First-principles data

## clean tungsten (110) surface, HfCl4 adsorbed on a full inhibitor layer of benzotriazole (bound by benzotriazole → C6H5N3*; 2.0 per nm²), cell footprint 1.48 nm²
r²SCAN+rVV10 results
remark: not checked against measurements
molecular adsorption energy (negative if bound): -1.43 eV

## clean copper (111) surface, tetrakis(dimethylamido)hafnium adsorbed on a full inhibitor layer of benzenethiol (bound by PhSH → C6H5S* + ½ H2; 5.4 per nm²), cell footprint 1.48 nm²
optB88-vdW//r²SCAN+rVV10 results
remark: not checked against measurements
molecular adsorption energy (negative if bound): -0.89 eV

## H/O/TiN(111) with a full O layer on the next-layer N sites and an H:O ratio of 1:3, H sitting on O, (dimethylamino)trimethylsilane adsorbed, cell footprint 0.93 nm²
rev-vdW-DF2//r²SCAN+rVV10 results
remark: not checked against measurements
molecular adsorption energy (negative if bound): -1.12 eV

## clean molybdenum (110) surface, MoO2Cl2 adsorbed on a full inhibitor layer of benzaldehyde (bound by benzaldehyde → C7H5O* + ½ H2; 2.0 per nm²), cell footprint 1.54 nm²
r²SCAN+rVV10 results
remark: not checked against measurements
molecular adsorption energy (negative if bound): -2.73 eV

## wurtzite CoO(0001) with 5.7 bridging OH per nm² (a model of native cobalt oxide), tricarbonyl(trimethylenemethane)ruthenium adsorbed on a full inhibitor layer of acetic acid (bound by AcOH + OH* → C2H3O2* + H2O; 5.7 per nm²), less one molecule per cell,, cell footprint 1.40 nm²
HSE06-D3(BJ)//r²SCAN+rVV10 results
remark: not checked against measurements
molecular adsorption energy (negative if bound): -0.68 eV

## methylated amorphous SiO2 with 2.8 Si-CH3/nm² and 1.4 OH/nm² (model of SiOCH), (benzene)(1,3-cyclohexadiene)ruthenium adsorbed, cell footprint 1.45 nm²
optB88-vdW//r²SCAN+rVV10 results
remark: not checked against measurements; one patch of a glass that a learned potential made; the slab may have a lower form
molecular adsorption energy (negative if bound): -0.97 eV

## a-HfO2 with a surface OH coverage of 6.7 per nm², HfCl4 adsorbed on a full inhibitor layer of aniline (bound by aniline + OH* → C6H6N* + H2O; 4.2 per nm²), less one molecule per cell,, cell footprint 1.19 nm²
r²SCAN+rVV10 results
remark: not checked against measurements; it binds more strongly between the inhibitors; one patch of a glass that a learned potential made
molecular adsorption energy (negative if bound): -0.80 eV

## amorphous Si3N4 with surface densities of 4.3 NH2 and 4.3 NH per nm², acetic acid adsorbed, cell footprint 1.16 nm²
rev-vdW-DF2//r²SCAN+rVV10 results
remark: not checked against measurements; one patch of a glass that a learned potential made; the slab has a lower form
molecular adsorption energy (negative if bound): -0.93 eV

## Cl/Si(100)-(2×1) at one Cl per dimer atom, Ge2H6 adsorbed, cell footprint 1.18 nm²
HSE06-D3(BJ)//r²SCAN+rVV10 results
remark: not checked against measurements
molecular adsorption energy (negative if bound): -0.32 eV

## bare Ru(0001), tricarbonyl(2,3-dimethylbutadiene)ruthenium adsorbed on a full inhibitor layer of butylphosphonic acid (bound by BuPO3H2 → PC4H10O3* + ½ H2; 5.7 per nm²), 1.57 nm² cell
optB88-vdW//r²SCAN+rVV10 results
remark: not checked against measurements; the reference layer relaxed to a lower form
molecular adsorption energy (negative if bound): -0.68 eV

## a-Al2O3 with a surface OH coverage of 7.2 per nm², MoO2Br2 adsorbed on a full inhibitor layer of acetylacetone (enol) (bound by Hacac + OH* → C5H7O2* + H2O; 3.6 per nm²), less one molecule per cell,, cell footprint 1.11 nm²
optB88-vdW//r²SCAN+rVV10 results
remark: not checked against measurements; one patch of a glass that a learned potential made; the slab has a lower form
molecular adsorption energy (negative if bound): -1.07 eV

## a-TiO2 with a surface OH coverage of 4.1 per nm², tetrakis(dimethylamido)hafnium adsorbed on a full inhibitor layer of 3-hexyne (bound by hexyne + H* → C6H11*; 2.7 per nm²), cell footprint 1.46 nm²
optB88-vdW//r²SCAN+rVV10 results
remark: not checked against measurements; one patch of a glass that a learned potential made
molecular adsorption energy (negative if bound): -0.94 eV

## hydroxylated m-ZrO2(-111) slab carrying 4.5 bridging OH per nm², tetrakis(dimethylamido)hafnium adsorbed on a full inhibitor layer of (dimethylamino)trimethylsilane (bound by SiMe3(NMe2) + H* → SiC3H9* + C2H7N; 3.0 per nm²), cell footprint 1.33 nm²
HSE06-D3(BJ)//r²SCAN+rVV10 results
remark: not checked against measurements
molecular adsorption energy (negative if bound): -0.78 eV